Computed values

Crystal, Case, Method, Remark, Theoretical mean energy of the majority-spin W d level in the gap (above the valence band edge) [eV], Theoretical bottom of the majority-spin W d level in the gap (above the valence band edge) [eV], Theoretical top of the majority-spin W d level in the gap (above the valence band edge) [eV], Filling of the majority-spin W d level in the gap [%], Share on W of the majority-spin W d level in the gap [%]
β-Ga2O3 (C2/m) with W on 8.33% of the Ga sites (3.2×10²¹ cm⁻³), "periodic array of neutral dopants, site beside 6 O, at the undoped r2SCAN lattice, site symmetry m, no spin-orbit coupling", TASK on r2SCAN geometries, not checked against measurements, 3.64, 3.19, 3.87, 100, 79